Compound  Space group  System  Theory  Result
K<sub>2</sub>SrMgCl<sub>6</sub>  #14  -  r2SCAN+rVV10  field gradient Vzz (K) -0.89 ×10²¹ V/m²; field gradient's asymmetry (K) 0.32; quadrupole coupling size (K) 1.29 MHz; highest NQR line (K) 0.658 MHz; field gradient Vzz (Sr) 0.53 ×10²¹ V/m²; field gradient's asymmetry (Sr) 0.88
ZrAuZn  #71  -  r²SCAN  width of hyperbolic range 0.00 eV; mean interband ε2 from 800 to 2500 nm 33
Y<sub>2</sub>PSe  #166  -  r²SCAN  width of hyperbolic range 0.14 eV; mean interband ε2 from 800 to 2500 nm 3.6
Sr<sub>2</sub>TiS<sub>8</sub>O<sub>28</sub>  #14  -  r²SCAN  mean Bader charge (Sr) 1.78 e; mean Bader charge (Ti) 2.43 e; mean Bader charge (S) 4.00 e; mean Bader charge (O) -1.36 e
Sc4OsCu2Ga  R-3m  -  r²SCAN  absorption of a small sphere in water (400 to 700 nm) 15 μm²/μm³; absorption of a small sphere in water (700 to 1350 nm) 9.9 μm²/μm³
Hf2NbGa  P4/mmm  -  r²SCAN  mean interband ε2 from 800 to 2500 nm 27
Mg<sub>3</sub>Ir<sub>5</sub>B<sub>2</sub>  #127  -  r²SCAN  nearest neighbours (Ir–B) 2.14 Å; nearest neighbours (Mg–Ir) 2.63 Å; nearest neighbours (Mg–B) 2.64 Å
manganese borohydride (Mn(BH<sub>4</sub>)<sub>2</sub>)  #142  -  r²SCAN  formation energy -0.12 eV per atom
Ti<sub>6</sub>RuAl  #12  99Ru Mössbauer spectrum  r²SCAN  isomer shift against Ru metal (Ru) 0.13 mm/s; quadrupole coupling (Ru) 0.29 mm/s; field gradient Vzz (Ru) 3.81 ×10²¹ V/m²; field gradient's asymmetry (Ru) 0.81
CsCuPaSe<sub>3</sub>  #63  -  r2SCAN+rVV10  volume 29.4 Å³ per atom
Hf<sub>2</sub>Ag<sub>3</sub>Au  #99  -  r²SCAN  states at the Fermi level per eV per atom of its element (Hf 5d) 0.67; states at the Fermi level per eV per atom of its element (Ag 4d) 0.041; states at the Fermi level per eV per atom of its element (Au 5d) 0.061
ScHfPt<sub>4</sub>Ga<sub>2</sub>  #187  -  r²SCAN  electrons per atom (filled shells, Sc 3d) 1.7; band centre from the Fermi level (filled shells, Sc 3d) -2.49 eV; electrons per atom (filled shells, Hf 5d) 2.8; band centre from the Fermi level (filled shells, Hf 5d) -3.11 eV; electrons per atom (filled shells, Pt 5d) 8.9; band centre from the Fermi level (filled shells, Pt 5d) -3.78 eV